First-principles data

| Compound | System | Theory | Remark | Result |
|---|---|---|---|---|
| bare W(110) | reaction MoCl5 → MoCl4* + Cl* at a full inhibitor layer of trimethoxy(propyl)silane (bound by Si(nPr)(OMe)3 → SiC5H13O2* + CH2O* + ½ H2; 2.0 per nm²), less one molecule per cell,, 1.48 nm² cell, gas at 10 Pa | transition-state theory on optB88-vdW//r²SCAN+rVV10 | not checked against measurements; from a constrained structure, not a true saddle; other bonds change too; the reference layer relaxed to a lower form; with estimated vibrations | log10 k<sub>r</sub> (reverse reaction, k<sub>r</sub> in s⁻¹) at 400 °C 8.5 |
| bare TiN(100) | reaction MoO2Cl2 → MoO2Cl2* (between the inhibitors) at a full inhibitor layer of acetylacetone (enol) (bound by Hacac → C5H7O2* + ½ H2; 3.4 per nm²), less one molecule per cell,, 1.78 nm² cell, gas at 10 Pa | transition-state theory on rev-vdW-DF2//r²SCAN+rVV10 | not checked against measurements; from a constrained structure, not a true saddle; the top may be a constrained point on the way into the layer; with estimated vibrations | log10 k<sub>r</sub> (reverse reaction, k<sub>r</sub> in s⁻¹) at 400 °C -8.8; log10 of the probability of reaction per gas-surface collision at 400 °C -1.1 |